Simulation summary

## Ca2MgSe3 (space group Immm)
r2SCAN+SOC results
Δ_SO: 0.40 eV
energy separation of the spin-split valence bands: 0.00 meV
VB spin-splitting coefficient α: 0.00 eV Å
conduction band spin-splitting energy: 0.00 meV
spin-splitting parameter α of the conduction band: 0.00 eV Å

## Sc₂ZnSb (space group Amm2)
r²SCAN results
reflectance at 450 nm: 42 %
reflectance at 550 nm: 40 %
reflectance at 633 nm: 40 %
reflectance at 650 nm: 40 %